DFT results

AlB5N6 in P3m1, at 3 GPa
functional: DFT (PBEsol)
wavenumber of the lowest-lying optical phonon at the Brillouin zone centre (negative if imaginary): 153.2 1/cm
average ε∞: 4.839
mean long-wavelength refractive index: 2.200
optical birefringence (extraordinary minus ordinary): 0.050

Nb₃Ru₃Ga₂ in R3m
functional: PET-MAD-S 1.6 (machine-learned potential)
wavenumber of the lowest-lying optical phonon at the Brillouin zone centre (negative if imaginary): 108.2 1/cm